Calculated properties

InGaAl2P4 (Cm) by PET-OMat-S (machine-learned potential) => formation energy -0.47 eV atom⁻¹
CaBaTi2O6 (No. 123) by GGA-PBE => formation energy -3.08 eV atom⁻¹
La2V2O9 (No. 12) by GGA-PBE => formation energy -2.42 eV atom⁻¹
Al2PAs (R3m) by DFT-LDA => formation energy -0.53 eV atom⁻¹